Computed values

Q: What does r2SCAN+rVV10 give for the reaction SiH2I2 → SiHI2* + H* at a full inhibitor layer of aniline (bound by aniline → C6H6N* + ½ H2; 5.4 per nm²), less one molecule per cell, on Cu(111) (clean surface) (1.48 nm² cell)?
A: The TS bond length of the reacting Si–H pair is 2.24 angstrom and the TS bond length of the reacting H–Cu pair is 1.58 angstrom.